Calculated properties

RuCu₃ (Cmmm) / GGA-PBEsol / mean atomic volume 12.1 Å³/atom
ordered Ta₀.₅Nb₀.₅C (R3̄m) / GGA-PBEsol / mean atomic volume 11.0 Å³/atom
BaFeCoAs₂ (I4̄m2) / GGA-PBE / mean atomic volume 19.8 Å³/atom
CsNiFeAs₂ (I4̄m2) / GGA-PBE / mean atomic volume 22.4 Å³/atom